Simulation summary

formula  space group  case  method  computed minimum direct band gap [eV]
MgB2GeN4  I-42m, no. 121  uniaxial [100] strain of +2.4%  r2SCAN meta-GGA  3.579